Calculated properties

compound, case, method, remark, harmonic vibrational wavenumber ν̃ [cm-1], ν_anh (Morse estimate) [cm-1], harmonic vibrational frequency upon H-to-D isotopic substitution [cm-1]
"hydroxylated α-cristobalite SiO₂(101) (single silanols, 4.9 OH/nm²)", "band of the O-H stretch of OH bonded to Si (the higher in wavenumber of 2 such; one mode per cell) at the reacting site after the step O-HfCl3* + Me2NNH2 → O-HfCl2(NHNMe2)* + HCl (earlier: HfCl4 binds at O-H and loses Cl as HCl), 1.6 nm² per periodic cell", r2SCAN+rVV10, such values missed their lab check in r2SCAN+rVV10; the product may have lower forms, 3847, 3663, 2801